First-principles data

Within DFT-r2SCAN, TiK₂H₆ in P6̄2m (lattice parameters set to K₂HfH₆ values) is found to have a calculated electronic band gap of 3.0 eV.